When an In atom (bonded to 6 O; 3.83 Å from the defect) at interstitial H (charge -1; as H on metal; nearest metals In at 1.8 Å, Ga at 1.9 Å, Ga at 2.5 Å, Ga at 2.8 Å and In at 3.8 Å) in amorphous InGaZnO4 (cooled at 3 K/ps) is calculated with r2SCAN (remark: not checked against measurements; a learned potential made the glass; usually not the lowest form at this charge; includes a lasting rearrangement of the glass; without the cell's charged background, about 0.2 eV higher per unit of positive charge; with the core hole its sign may differ), the initial-state In 1s core-level shift (CLS) from the mean In binding energy in the defect-free film is -0.64 eV and the In 1s binding energy shift in the initial-state approximation, relative to the same atom without the defect is -0.03 eV.